crystal & case & method & remark & result \\
\hline
clean monoclinic ZrO$_{2}$(001) & ordered monolayer of the sulfonic acid C8H18O3S (R-SO3H → RSO3* + H*, R = octyl, H* on a surface anion), grafting density 3.73 molecules/nm², 1 per simulation cell & r2SCAN+rVV10 on rev-vdW-DF2 geometries & this kind of calculation missed its lab check; such changes were mostly too negative; the surface may rebuild to a lower form & change in work function on coating (the step in the vacuum level, with no band bending) -0.96 eV \\
OH-terminated α-Al$_{2}$O$_{3}$(0001) with a bridging OH density of 15.3 nm⁻² & ordered monolayer of the aminosilane C15H35NOSi (O-H* + R-SiMe2(NMe2) → O-SiMe2R* + HNMe2, R = 11-hydroxyundecyl), grafting density 3.41 molecules/nm², 2 per simulation cell & BEEF-vdW on rev-vdW-DF2 geometries & this kind of calculation missed its lab check; such changes were mostly too negative & change in work function on coating (the step in the vacuum level, with no band bending) 0.13 eV \\
adsorbate-free Ta(110) surface & ordered monolayer of the carboxylic acid C7H6O2 (R-COOH → RCOO* + ½ H2, R = phenyl), grafting density 3.72 molecules/nm², 2 per simulation cell & optB88-vdW on rev-vdW-DF2 geometries & this kind of calculation missed its lab check; such changes were mostly too negative; noisy by about 0.05 eV; a carboxylate has bent over, and binds through its carbon too & change in work function on coating -1.23 eV \\
bare tetragonal SrTiO3(001), TiO2-ended & ordered monolayer of the amine C8H19N (R-NH2 → RNH2*, R = octyl), 3.3 molecules per nm², 1 per cell & optB88-vdW on rev-vdW-DF2 geometries & this kind of calculation missed its lab check; such changes were mostly too negative & change in work function on coating (the step in the vacuum level, with no band bending) -2.15 eV \\
bare WC(0001), ending in W & ordered monolayer of the thiol C10H5F17S (R-SH → RS* + ½ H2, R = 1H,1H,2H,2H-perfluorodecyl), grafting density 2.28 molecules/nm², 1 per simulation cell & optB88-vdW on rev-vdW-DF2 geometries & this kind of calculation missed its lab check; such changes were mostly too negative; noisy by about 0.05 eV & change in work function on coating -0.83 eV \\
bare NiAl(110) surface & ordered monolayer of the phosphonic acid C6H2F5O3P (R-PO(OH)2 → RPO3H* + ½ H2, R = pentafluorophenyl), grafting density 2.89 molecules/nm², 1 per simulation cell & optB88-vdW on rev-vdW-DF2 geometries & this kind of calculation missed its lab check; such changes were mostly too negative; noisy by about 0.05 eV & change in work function on coating -0.38 eV \\
uncovered (110) surface of TiO$_{2}$ with the rutile structure & ordered monolayer of the sulfonic acid C18H38O3S (R-SO3H → RSO3* + H*, R = octadecyl, H* on a surface anion), grafting density 3.49 molecules/nm², 2 per simulation cell & BEEF-vdW on rev-vdW-DF2 geometries & this kind of calculation missed its lab check; sensitive to the slab's thickness; such changes were mostly too negative & change in work function on coating (the step in the vacuum level, with no band bending) -0.59 eV \\
adsorbate-free Ni(111) surface & ordered monolayer of the phosphonic acid C12H27O3P (R-PO(OH)2 → RPO3H* + ½ H2, R = dodecyl), grafting density 3.21 molecules/nm², 1 per simulation cell & rev-vdW-DF2 & this kind of calculation missed its lab check; such changes were mostly too negative & change in work function on coating -0.96 eV \\
uncovered (110) surface of SnO$_{2}$ with the rutile structure & ordered monolayer of the carboxylic acid C13H26O2 (R-COOH → RCOO* + H*, R = dodecyl, H* on a surface anion), grafting density 2.33 molecules/nm², 1 per simulation cell & r2SCAN+rVV10 on rev-vdW-DF2 geometries & this kind of calculation missed its lab check; sensitive to the slab's thickness; such changes were mostly too negative & change in work function on coating (the step in the vacuum level, with no band bending) -2.03 eV \\
adsorbate-free Pt(111) surface & ordered monolayer of the alkyne C8H6 (R-C≡CH → RCC* + ½ H2, R = phenyl), grafting density 4.28 molecules/nm², 2 per simulation cell & optB88-vdW on rev-vdW-DF2 geometries & this kind of calculation missed its lab check; such changes were mostly too negative; noisy by about 0.05 eV & change in work function on coating -2.52 eV \\